Computed values

crystal & symmetry & theory & result \\
\hline
Ga4Sr5 & C2/m, monoclinic & r²SCAN & average Bader volume of Sr 24.3 Å3; average Bader volume of Ga 43.2 Å3 \\
InPdNi4 & F-43m, cubic & r²SCAN & average Bader volume of Ni 11.3 Å3; average Bader volume of Pd 16.2 Å3; average Bader volume of In 14.5 Å3 \\
ZnRh5Ta4 & P4/mmm, tetragonal & r²SCAN & average Bader volume of Ta 13.7 Å3; average Bader volume of Rh 17.3 Å3; average Bader volume of Zn 10.9 Å3 \\
Al2NiCr & P4/mmm, tetragonal & r²SCAN & average Bader volume of Cr 15.3 Å3; average Bader volume of Ni 18.3 Å3; average Bader volume of Al 9.0 Å3 \\
Y3Bi & P42/n & r2SCAN+rVV10 & average Bader volume of Y 26.5 Å3; average Bader volume of Bi 43.8 Å3 \\
Hf3Co4P4 & Immm & r²SCAN & average Bader volume of Hf 12.1 Å3; average Bader volume of Co 10.9 Å3; average Bader volume of P 15.8 Å3 \\
NbInOCl4 & C2, monoclinic & r2SCAN+rVV10 & average Bader volume of In 26.9 Å3; average Bader volume of Nb 10.4 Å3; average Bader volume of O 14.6 Å3; average Bader volume of Cl 28.3 Å3 \\
Sr2RhCu3As4 & P-4m2 & r²SCAN & average Bader volume of Sr 17.8 Å3; average Bader volume of Rh 19.8 Å3; average Bader volume of Cu 14.3 Å3; average Bader volume of As 22.2 Å3 \\
ThPbLi2Se4 & P2/m, monoclinic & r2SCAN+rVV10 & average Bader volume of Li 4.2 Å3; average Bader volume of Pb 24.5 Å3; average Bader volume of Th 22.0 Å3; average Bader volume of Se 36.4 Å3 \\
AlRu3Ti2 & P4/mmm, tetragonal & r²SCAN & average Bader volume of Ti 8.9 Å3; average Bader volume of Ru 20.2 Å3; average Bader volume of Al 5.7 Å3 \\
NaBO2 & R-3c & r²SCAN & average Bader volume of Na 8.3 Å3; average Bader volume of B 1.6 Å3; average Bader volume of O 16.5 Å3 \\
CdTl2F8 & C2/m, monoclinic & r²SCAN & average Bader volume of Tl 14.6 Å3; average Bader volume of Cd 14.7 Å3; average Bader volume of F 15.3 Å3 \\
K3Sc2SbTe6 & C2/m & r2SCAN+rVV10 & average Bader volume of K 22.3 Å3; average Bader volume of Sc 12.2 Å3; average Bader volume of Sb 24.5 Å3; average Bader volume of Te 46.8 Å3 \\
Mn2CuS4 & Fd-3m, cubic & r²SCAN & average Bader volume of Cu 13.4 Å3; average Bader volume of Mn 9.6 Å3; average Bader volume of S 22.1 Å3 \\
MnGdCsO3 & Cmcm, orthorhombic & r2SCAN+U & average Bader volume of Cs 35.8 Å3; average Bader volume of Gd 15.1 Å3; average Bader volume of Mn 12.4 Å3; average Bader volume of O 17.7 Å3 \\
YCs3Sb2Te6 & C2/m, monoclinic & r2SCAN+rVV10 & average Bader volume of Cs 40.2 Å3; average Bader volume of Y 16.9 Å3; average Bader volume of Sb 25.5 Å3; average Bader volume of Te 46.5 Å3 \\
SnAg4Se4 & Cmcm, orthorhombic & r2SCAN+rVV10 & average Bader volume of Ag 21.7 Å3; average Bader volume of Sn 22.1 Å3; average Bader volume of Se 29.4 Å3 \\
PdNi4Nb & F-43m, cubic & r²SCAN & average Bader volume of Nb 12.8 Å3; average Bader volume of Ni 11.0 Å3; average Bader volume of Pd 15.9 Å3 \\
Bi4Ge3O12 & I-43d & r²SCAN & average Bader volume of Bi 20.1 Å3; average Bader volume of Ge 8.0 Å3; average Bader volume of O 15.6 Å3 \\
FeCs2Br4 & P-1, triclinic & r2SCAN+U+rVV10 & average Bader volume of Cs 39.2 Å3; average Bader volume of Fe 14.3 Å3; average Bader volume of Br 42.4 Å3 \\
InCeNa2Se4 & P2/m, monoclinic & r2SCAN+rVV10 & average Bader volume of Na 9.6 Å3; average Bader volume of Ce 20.6 Å3; average Bader volume of In 17.7 Å3; average Bader volume of Se 36.8 Å3 \\
MnBiF5 & C2/c, monoclinic & r2SCAN+U & average Bader volume of Bi 16.8 Å3; average Bader volume of Mn 10.1 Å3; average Bader volume of F 13.0 Å3 \\
Pt3NiFe & C2/c, monoclinic & r²SCAN & average Bader volume of Fe 9.6 Å3; average Bader volume of Ni 10.3 Å3; average Bader volume of Pt 16.6 Å3 \\
Ni2SnTe & P-6m2 & r²SCAN & average Bader volume of Ni 13.0 Å3; average Bader volume of Sn 19.7 Å3; average Bader volume of Te 23.9 Å3 \\
PdTi4Si & P4/mcc, tetragonal & r²SCAN & average Bader volume of Ti 13.7 Å3; average Bader volume of Pd 21.7 Å3; average Bader volume of Si 21.1 Å3 \\
AgSe2 & Pnnm, orthorhombic & r²SCAN & average Bader volume of Ag 18.6 Å3; average Bader volume of Se 26.0 Å3 \\
FePd9Al2 & P4/mmm & r²SCAN & average Bader volume of Fe 10.8 Å3; average Bader volume of Pd 16.5 Å3; average Bader volume of Al 7.3 Å3 \\
Au6CuPd2 & C2/m, monoclinic & r²SCAN & average Bader volume of Pd 15.4 Å3; average Bader volume of Cu 11.6 Å3; average Bader volume of Au 17.6 Å3 \\
SnScCuTe3 & Cmcm, orthorhombic & r2SCAN+rVV10 & average Bader volume of Cu 15.1 Å3; average Bader volume of Sc 11.8 Å3; average Bader volume of Sn 24.6 Å3; average Bader volume of Te 35.2 Å3 \\
Zr2PTe & R3m & r²SCAN & average Bader volume of Zr 15.2 Å3; average Bader volume of P 23.6 Å3; average Bader volume of Te 32.2 Å3 \\
WNb4Ge3 & I4/mcm, tetragonal & r²SCAN & average Bader volume of Nb 15.1 Å3; average Bader volume of W 17.1 Å3; average Bader volume of Ge 17.7 Å3 \\
InPdRh2B & P4/mmm, tetragonal & r²SCAN & average Bader volume of Rh 16.4 Å3; average Bader volume of Pd 15.9 Å3; average Bader volume of In 15.7 Å3; average Bader volume of B 6.1 Å3 \\